Task: estimate the r²SCAN+D3(BJ) result for CS2 (No. 136) (at 6 GPa).
Answer: lowest optical phonon at the zone centre (negative if imaginary) 100.4 cm⁻¹